CaMgAg4Si2S8 (space group Amm2); DFT (PBEsol); m_e*: 0.24 mₑ
CaBi2HfO6 (space group P-6m2); r2SCAN meta-GGA; m_e*: 0.68 mₑ
C6H6O4 (space group P21); DFT-LDA; m_e*: 2.67 mₑ
M-type lutetium tantalate (space group C2/c), -1% biaxial strain parallel to (001); DFT (PBEsol); m_e*: 1.48 mₑ
MgSnS3 (space group R-3); r²SCAN+rVV10; m_e*: 0.66 mₑ
Fr2NiF6 (space group Fm-3m), +1.5% biaxial strain parallel to (001); HSE06 hybrid DFT (remark: doubtful); m_e*: 5.19 mₑ
PbZrP2O8 (space group C2/m); DFT-LDA (remark: doubtful); m_e*: 1.73 mₑ
SrPb5Te6 (space group C2/m), +1.5% biaxial strain parallel to (001); r2SCAN meta-GGA; m_e*: 0.20 mₑ
CsNaInBi (space group R3m); HSE12 (remark: doubtful); m_e*: 0.33 mₑ
Ag3AsO3 (space group R3c); DFT (PBEsol); m_e*: 1.15 mₑ
RbCdCl2Br (space group P4/mmm), uniaxial ε_[001] = +2%, ε_⊥ = 0; DFT-LDA; m_e*: 0.19 mₑ
SiC (silicon carbide) (space group P3m1), +2% axial strain in the [1-100] direction; r2SCAN meta-GGA; m_e*: 0.35 mₑ [measured: unstrained SiC (6H, P63mc): electron mass = 0.69 m_e]
Mg2Hg3SeSTe3 (space group C2221), constrained to the Mg2Cd3SeSTe3 lattice; TASK; m_e*: 0.16 mₑ
CaAl2ZrO6 (space group R32); r2SCAN meta-GGA (remark: doubtful); m_e*: 1.41 mₑ
In2PdHg2Cl8 (space group C2/m); HSE06 hybrid DFT (remark: doubtful); m_e*: 1.71 mₑ
CTe2 (carbon ditelluride) (space group P42/mnm); HSE06+D3 (remark: doubtful: two programs disagree under rVV10); m_e*: 0.74 mₑ